crystal	symmetry	theory	result	experimental value
cubic pyrochlore bismuth pyrotitanate	-	hybrid DFT (HSE06)	calculated least direct gap 3.92 eV; calculated band gap with spin-orbit coupling 3.39 eV; density 7.63 g/cm³; energy above competing phases 60 meV/atom	band gap = 2.8 eV (pyrochlore, approximate)
InLaSe2	Amm2	hybrid DFT (HSE06)	calculated least direct gap 0.76 eV	-
pyrite-type MgSe2	Pa-3	hybrid DFT (HSE06)	calculated least direct gap 2.87 eV	-
rocksalt cadmium oxide	-	r2SCAN+rVV10	calculated least direct gap 1.49 eV	smallest direct gap = 2.22 eV (polycrystal, optical, degenerate n-type, annealed at 800 C, Burstein-shifted, photocurrent spectroscopy)
vanadium dioxyfluoride	Pnma	hybrid DFT (HSE06)	calculated least direct gap 4.33 eV	-
AlMoO4	C2/m	hybrid DFT (HSE06)	calculated least direct gap 2.24 eV; calculated band gap with spin-orbit coupling 2.16 eV; density 5.31 g/cm³; energy above competing phases 23 meV/atom	-
copper(II) chloride	Pnnm	hybrid DFT (HSE06)	calculated least direct gap 2.93 eV	-
CsSbH	C2/m	hybrid DFT (HSE06)	calculated least direct gap 1.60 eV; calculated band gap with spin-orbit coupling 1.23 eV	-
Ga3AsP2	P63mc	hybrid DFT (HSE06)	calculated least direct gap 1.93 eV; calculated band gap with spin-orbit coupling 1.84 eV	-
RhCrMgS4	Imma	hybrid DFT (HSE06)	calculated least direct gap 2.20 eV; calculated band gap with spin-orbit coupling 2.08 eV	-
AgBTe2	I-42d	HSE06+D3	calculated least direct gap 1.65 eV; calculated band gap with spin-orbit coupling 1.48 eV; density 6.76 g/cm³; energy above competing phases 180 meV/atom	-
Ge3AsP3	Pnma	hybrid DFT (HSE06)	calculated least direct gap 1.46 eV; density 3.26 g/cm³	-